First-principles data

Cu2 Ni3 Ti1 (P4/mmm) by PBEsol → ρλ along the c-axis 26.86 10⁻¹⁶ Ω m²
Al3 Pt2 (P-3m1) by r2SCAN → ρλ along the c-axis 28.91 10⁻¹⁶ Ω m²
Ag5 In1 (P4/mmm) by PBEsol → ρλ along the c-axis 10.42 10⁻¹⁶ Ω m²
Ga1 Lu1 N1 Y2 (P4/mmm) by r2SCAN → ρλ along the c-axis 22.53 10⁻¹⁶ Ω m²
As1 Ga2 In1 Sb2 (P3m1), biaxially strained by -3.6% in the (0001) plane by PBEsol → ρλ along the c-axis 151.5 10⁻¹⁶ Ω m², strain energy 25.06 meV per atom, mean in-plane stress (negative in compression) -3.928 GPa
Al1 Sc1 Si1 (I4/mmm) by r2SCAN → ρλ along the c-axis 14.56 10⁻¹⁶ Ω m²
Au1 Ba1 Ge3 (I4mm), using the BaIrGe3 cell parameters by PBEsol → ρλ along the c-axis 65.12 10⁻¹⁶ Ω m²
Mo1 Pt2 (I4/mmm) by r2SCAN → ρλ along the c-axis 31.54 10⁻¹⁶ Ω m²
Pt1 Rh1 (P4/mmm) by rVV10 → ρλ along the c-axis 3.280 10⁻¹⁶ Ω m²
Ag1 Au2 La1 Zn2 (P-3m1), using the SrAu2AgZn2 cell parameters by r2SCAN → ρλ along the c-axis 18.78 10⁻¹⁶ Ω m²
Ag1 Au2 Sn2 (P-3m1) by PBEsol → ρλ along the c-axis 10.51 10⁻¹⁶ Ω m²
B1 Pt1 (P4/nmm) by PBEsol → ρλ along the c-axis 13.30 10⁻¹⁶ Ω m²
ScPt2Zn3 (P6/mmm) by r2SCAN → ρλ along the c-axis 6.594 10⁻¹⁶ Ω m²
Y3GaN (Pm-3m), +0.8% uniaxial strain along [001] by r2SCAN → ρλ along the c-axis 21.98 10⁻¹⁶ Ω m², strain energy 0.792 meV per atom, uniaxial stress (tension positive) 1.455 GPa
ordered ZrNiGe0.5Si0.5 (P4mm), using the Nb2Ni2GeSi cell parameters by PBEsol → ρλ along the c-axis 17.45 10⁻¹⁶ Ω m²
Ge1 La3 Te2 (P-3m1) by r2SCAN → ρλ along the c-axis 26.32 10⁻¹⁶ Ω m²
Ca1 Pt3 Y2 (P4/mmm) by r2SCAN → ρλ along the c-axis 11.55 10⁻¹⁶ Ω m²
Sr2 Y1 (R-3m) by r2SCAN → ρλ along the c-axis 14.44 10⁻¹⁶ Ω m²
Cu2 In3 (P-3m1), using the Pd2In3 cell parameters by PBEsol → ρλ along the c-axis 9.415 10⁻¹⁶ Ω m²
Mo1 Si4 Ti1 (P4/mmm) by r2SCAN → ρλ along the c-axis 22.44 10⁻¹⁶ Ω m²
Ga4 La1 Sr1 (I-4m2), using the SrLaSi4 cell parameters by PBEsol → ρλ along the c-axis 10.76 10⁻¹⁶ Ω m²
Au3ZnGa2 (P4/mmm), on the lattice of Ir3ZnGa2 by r2SCAN → ρλ along the c-axis 11.21 10⁻¹⁶ Ω m²
Ca1 Sr2 Zn3 (P4/mmm) by PBEsol → ρλ along the c-axis 19.54 10⁻¹⁶ Ω m²
Pd2Te (P63/mmc) by r2SCAN → ρλ along the c-axis 8.201 10⁻¹⁶ Ω m²